Simulation summary

GGA-PBE predicts that MnTe2 (Fd-3m) has a lowest optical phonon frequency at Γ (imaginary shown as negative) of 63.70 cm⁻¹.

DFT-LDA predicts that In2TeS (Ima2) (+1% uniaxial strain along [100]) has a calculated band-gap energy of 0.00 eV.

PET-OMAD-S (machine-learned potential) predicts that ordered Ge0.5Si0.5SSe (C2, monoclinic) (C2 configuration, 50% heteroatomic pairs) has a total energy minus that of the C2 configuration in which 67% of pairs are unlike of 1.088 meV per atom.

r2SCAN+rVV10 predicts that Si7C6Ge (R3m) (remark: doubtful: it includes the strain energy of another functional's geometry) has a formation energy per atom of -0.14 eV atom⁻¹.